Ag2Al2STe3 (space group C2) by PBEsol → enthalpy of formation -0.39 eV/atom
ZrRa2O4 (space group I4/mmm) by r2SCAN+rVV10 → enthalpy of formation -3.34 eV/atom
Nb5C2 (space group C2/c) by r2SCAN → enthalpy of formation -0.45 eV/atom
Ni2RhFe (space group I4/mmm) by r2SCAN → enthalpy of formation -0.12 eV/atom
Pd8AuSn6 (space group R-3) by PET-OMat-S (machine-learned potential) → enthalpy of formation -0.43 eV/atom
AlZn2AgLa4 (space group C2/m) by r2SCAN+SOC (remark: doubtful: it includes the strain energy of another functional's geometry) → enthalpy of formation -0.32 eV/atom
Sb2OSSe (space group C2/m) by rVV10 → enthalpy of formation -0.68 eV/atom
Pt5Sn (space group Cmmm) by r2SCAN → enthalpy of formation -0.23 eV/atom
Ca6CoNiMn2O12 (space group R32) by mBEEF (remark: not the ground state; doubtful: it includes the strain energy of another functional's geometry) → enthalpy of formation -2.58 eV/atom
AlCr5 (space group P4/mmm) by r2SCAN+rVV10 (remark: doubtful: it includes the strain energy of another functional's geometry) → enthalpy of formation -0.06 eV/atom
InCu2Mg (space group Fm-3m) by MS-PBEl (remark: doubtful: it includes the strain energy of another functional's geometry) → enthalpy of formation -0.11 eV/atom
PbBi2O6 (space group P-31m) by optB88-vdW → enthalpy of formation -0.99 eV/atom
W2MoBaSe3 (space group P21/m) by optPBE-vdW → enthalpy of formation -0.70 eV/atom
Zr3Ti2Ag (space group P4/mmm) by PBEsol → enthalpy of formation -0.03 eV/atom
Cu4Mo3WO14 (space group P1) by r2SCAN+rVV10 (remark: doubtful: it includes the strain energy of another functional's geometry) → enthalpy of formation -1.70 eV/atom
Mg2Ga (space group P63/mmc) by PET-MAD-S 1.6 (machine-learned potential) → enthalpy of formation -0.05 eV/atom; vs experimental value: Mg2Ga (P-62c): formation enthalpy = -27.2 kJ/mol (derived from measured fusion and liquid mixing enthalpies, fusion and mixing calorimetry)
Al4Ga3LaO12 (space group Cm) by WC (remark: doubtful: it includes the strain energy of another functional's geometry) → enthalpy of formation -2.66 eV/atom
Li5NaO6 (space group R32) by RPA@r2SCAN (remark: doubtful: it includes the strain energy of another functional's geometry) → enthalpy of formation -1.47 eV/atom
Ag2BaSiSe2Te2 (space group Fmm2) by PBEsol → enthalpy of formation -0.61 eV/atom
TiSnPtS6 (space group R3) by r2SCAN+rVV10 (remark: doubtful: it includes the strain energy of another functional's geometry) → enthalpy of formation -0.83 eV/atom
ordered PdNiSn0.25Ge0.75 (space group Fmm2) by PBEsol → enthalpy of formation -0.45 eV/atom
Ru3V (space group P63/mmc) by mBEEF (remark: doubtful: it includes the strain energy of another functional's geometry) → enthalpy of formation -0.14 eV/atom
Cs2SiH6 (space group Fm-3m) by PET-MAD-S 1.6 (machine-learned potential) → enthalpy of formation -0.25 eV/atom
Ni2ZrGe3 (space group I4/mmm) by HSE06 (remark: doubtful: it includes the strain energy of another functional's geometry) → enthalpy of formation -0.54 eV/atom